## the aqueous cleavage of the Si-Si bond of SiH(OSiH3)2-SiH3 (a cluster model of silicon's native oxide) by NH2O⁻, 3 further explicit waters, etchant at 1 mol/L, associative path
ωB97M-V/C-PCM//B3LYP-D4 results
remark: this method missed its lab check; the change with temperature is unreliable
log10 of the Eyring rate constant per bond (s⁻¹) at 80 °C and 1 M etchant: 7.4

## gold (111) surface, bare before adsorption, with 27.5 × 10¹⁴ F atoms/cm² adsorbed, 0.87 nm² supercell
r2SCAN+rVV10 results
remark: a rebuilt layer, which a real surface needn't reach
mean Bader charge before modification of surface Au bonded to 1 F of the added atoms: 0.00 e
mean QTAIM (Bader) atomic charge of surface Au in the modified surface, 1 added F attached: 0.26 e
average backbond length to Au before the modification for surface Au bound to 1 of the added F (intact backbonds only): 2.903 Å
d_bb(Au–Au), mean over intact back bonds, after modification, surface Au bonded to 1 added F: 2.889 Å

## thermal ALD of Ru on Ru(10-15) from Ru(cymene)(chd), then O2, then H2, doses: 10 Pa for 2 s then 100 Pa for 10 s then 100 Pa for 10 s, with 5 s purges, chd: 1,3-cyclohexadiene, cymene: p-cymene
a mean-field microkinetic model on optB88-vdW//rev-vdW-DF2 (worse than guessing on published processes) results
remark: this model missed its lab check; every site acts as a step edge in the model; the precursor already loosens a ligand as it lands; the model has no sink for the precursor's carbon, so any that stays limits growth; no sign that the precursor is stable; the window has gaps; near this end, growth that counts as self-limited may still rise with the dose
maximum ALD window temperature in a 50–400 °C scan: 400 °C

## the gas-phase reaction MoCp2 + B(OH)(OSiH3)2 → MoH(OB(OSiH3)2)Cp2, second reactant: a molecular model of boron's hydroxyl; surface modeled: silica
ωB97M-V//ωB97X-D3(BJ) results
remark: not checked against measurements
activation enthalpy ΔH‡ at 298 K for the triplet pathway from isolated reactants: 95.7 kJ/mol

## Si0.5Ge0.5(100)-2×1 capped with one Cl per dimer atom, etch step (*GeCl)(*Si)2SiCl + H(g) → Si-H-Si, with the radical bridging the two atoms whose bond has parted (H• breaking the Si-Si back bond), Si site with starting neighbours Cl 2.05 Å, Si 2.35 Å, Si 2.36 Å, Ge 2.47 Å, cell area 1.22 nm²
r2SCAN+rVV10 results
remark: one random arrangement of the alloy
ZPE contribution to the adsorption energy of the unreacted adsorbed state: 0.03 eV

## vapour-phase abstraction Al(CH3CH(CH3)O)(CH3)2 + Br → Al(CH3CH(CH2)O)(CH3)2 + HBr
CCSD(T)//ωB97X-D3(BJ) results
heat of reaction ΔH at 298 K: 64.6 kJ/mol

## Y2Si2O7 glass, one Ne atom, at one cell's bottleneck, in a ring of 2 Y, 3 Si and 5 O atoms, centred 1.22 Å from the nearest atom of the undisturbed glass, closest contact Ne to O 2.34 Å
r2SCAN+rVV10 results
remark: not checked against measurements; a learned potential made the glass; bonds of the glass change
permeation energy barrier ΔE_perm (top of the easiest pathway through the glass, with the free gas as zero): 2.04 eV
energy barrier for diffusion along the easiest path through the glass (highest point minus lowest-energy site): 2.03 eV
zero-point contribution to the permeation barrier: 0.04 eV

## extra W atom in organosilicate glass (SiCOH) with one methyl group to three Si, lowest-energy site per supercell, averaged over supercells
r2SCAN+rVV10 on r2SCAN geometries results
remark: not checked against measurements; the glass is a bond-switching model
(+2/+1) charge transition level above the VBM: 1.74 eV
(+1/0) charge transition level above the VBM: 2.67 eV

## [Ru(C2H3O2)2(OH)(H2O)3](aq), octahedral, doublet, ligand bound by 2 carboxyl O; ligand, in any protonation state: acetate
ωB97M-V/SMD//B3LYP-D4 with 12 explicit outer waters results
combined IAO charge of all outer-sphere H2O molecules: 0.01 e

## reaction Ni(acac)2* → Ni(CH3C(O)CHC(CH2)O)(acac)* + H* on Ni/Si-terminated NiSi(111) precovered with 2.6 N(CH3)2 per nm², 1.54 nm² cell, acac: acetylacetonate
r2SCAN+rVV10//rev-vdW-DF2 results
remark: the same calculation in rev-vdW-DF2 missed its lab check on clean surfaces' barriers; the layer rearranges into a higher form than its reference, and a lower one may exist; an adsorbed state may be short-lived; a lower path, on which other bonds change too, may exist; only an estimate, as no saddle converged
E_TS − E_IS, with the adsorbed reactant as initial state: 1.33 eV

## 2×1-reconstructed (100) face of germanium with each row consisting of identically oriented OH–Ge–Ge–H dimers, gain peak (mostly the bend of OH bonded to Ge) in the infrared difference spectrum (after less before, reacting groups only, field normal to the surface, 20 cm-1 line width) of the step O-H* + Hf(NMe2)4 → O-Hf(NMe2)3* + HNMe2, 1.3 nm² surface cell
r2SCAN+rVV10 results
remark: the product may have lower forms
harmonic frequency: 1133 cm-1

## IrSi (space group Pnma, No. 62), vacancy-assisted Mn migration, at an Ir lattice site with a paired Ir vacancy, cell axes ordered b < a < c, rich limits bounded by the pure elements or by spontaneously forming vacancies, no competing compounds included
PBEsol on r2SCAN geometries results
remark: the same calculation in r2SCAN missed its lab check; diffusion in real samples may be far faster
E_a for diffusion, equilibrium c_v, Ir-rich: 4.59 eV
E_a for diffusion, equilibrium c_v, Si-rich: 3.13 eV

## the gas-phase dissociation GeMe3(NMe2) → GeMe3 + NMe2
CCSD(T)//ωB97X-D3(BJ) results
remark: not checked against measurements
energy required to break the bond at T = 0 K: 3.37 eV

## α-cristobalite SiO2(101) surface with 4.9 single silanol groups per nm², band of the Si-O stretch of OH bonded to Si (mixed with the motion of the slab's own bonds; bend of OH bonded to Si; the higher in wavenumber of 2 such; 2 modes per cell) at the reacting site after the step O-MoCl4* + N2H4 → O-MoCl3(NHNH2)* + HCl (earlier: MoCl5 binds at O-H and loses Cl as HCl), 1.6 nm² surface cell
r2SCAN+rVV10 results
remark: such values missed their lab check in r2SCAN+rVV10; the product may have lower forms
ω_harm (intensity-weighted mean): 989 cm-1
harmonic wavenumber after deuteration (H → D): 891 cm-1

## interstitial Ge atom in amorphous SiOC with 9% C and no H, lowest-energy site per supercell, averaged over supercells
PBEsol on r2SCAN geometries results
remark: not checked against measurements; the glass is a bond-switching model; a charge between them is left out, as it didn't stay on the guest
(+2/0) charge transition level above the VBM: 1.77 eV

## individual Sb atom on the (111) surface of Ag, before reaction with the surface
RPBE results
remark: the same calculation in r2SCAN+rVV10 missed its lab check
adatom binding energy E_b, free-atom reference (positive = bound): 2.04 eV

## wurtzite AlN (space group P6_3mc, No. 186), Ir at the Al position, charge +1, spin 1/2, about C1 symmetry, nucleus: Al with 4 N at 1.87 to 1.88 Å, 3.25 Å from the atom with the most spin
DFT-HSE06 results
remark: the sign means little, as η is near 1
²⁷Al quadrupolar coupling constant: 2.29 MHz
quadrupolar asymmetry parameter η_Q: 0.92

## β-Si3N4(0001) passivated by 6.0 NH2 and 6.0 NH per nm², etch step (*N)2(*NH)Si(NH2) + HF(g) + MeOH(g) → (*N)2(*NH)SiF + CH3OH(g) + NH3(g) (HF replacing NH2, with MeOH as the proton's relay), 1.50 nm² supercell
rev-vdW-DF2//r2SCAN+rVV10 results
remark: r2SCAN+rVV10 missed its lab check on barriers; other bonds change too
ΔE‡ relative to the adsorbed state: 1.20 eV

## amorphous phase of InGaZnO4 (3 K/ps quench), In atom (bonded to 7 O at 2.17 to 2.52 Å), pristine, quenched model 6
HSE06 on r2SCAN geometries results
remark: such values missed their lab check, which had only other elements; a learned potential made the glass
quadrupole coupling constant C_Q of ¹¹⁵In: -202 MHz

## MoS2 (space group P6_3/mmc, No. 194), 2H phase, sheared along [-12-10] on (10-10), remaining stresses zero
r2SCAN+rVV10 results
remark: not checked against measurements; in r2SCAN+rVV10 an instability sets in before the peak
engineering shear strain at peak shear stress: 21 %

## bixbyite In2O3, Os at the In position, charge +3, spin 1, on the In site with 6 O at a mean 2.19 Å, about C2 symmetry, nucleus: In with 6 O at 2.10 to 2.34 Å, 3.41 Å from the atom with the most spin, mean of 2 alike
DFT-HSE06 results
remark: the isotropic part lacks core polarization
¹¹⁵In hyperfine A-tensor eigenvalue with the smallest absolute value: 43.5 MHz
A(¹¹⁵In) principal value (second largest in magnitude): 44.2 MHz
largest-magnitude principal component of the indium-115 hyperfine interaction: 54.8 MHz

## WC (space group P-6m2, No. 187), free-standing [0001] NW (diameter 0.43 nm), 4-atom W2C2 repeat unit, axial transport at 300 K
PBEsol on rescaled r2SCAN geometries results
remark: not checked against measurements; partly reconstructed from the ideal cut; a lower magnetic state may have been missed; another spin state competes
ballistic Landauer conductance: 3.52 G₀
G_ballistic/A: 1.87 ×10¹⁵ S/m²
area-normalized ballistic conductance relative to bulk: 7.63
relative conductivity σ/σ_bulk (constant-τ approximation, same τ for both): 7.93
majority-spin fraction of the ballistic conductance: 55 %

## Na solute at the CSL-matched Cu(111)‖Ru(0001) interface, interfacial solute density of one atom per 0.72 nm², 13:12 surface cells in coincidence at 16.1°, ruthenium layer strained by -2.7% and -2.7%
DFT-r2SCAN results
remark: not checked against measurements; an idealized interface, with no sites tried inside the Ru; the conductor would break within itself first
free-surface segregation energy E_seg (substitutional site in bulk Cu → Ru fracture surface, negative if bound): -2.84 eV

## Zn2SnO4 (P4122) with Cl on 6.25% of the O sites (3.1×10²¹ cm⁻³), periodic array of neutral dopants, site beside 3 Zn and 1 Sn, at the undoped r2SCAN lattice, no spin-orbit coupling
HSE06 on r2SCAN geometries results
remark: this method missed its lab check
theoretical change in the gap between the host-like VBM and CBM on doping: -0.215 eV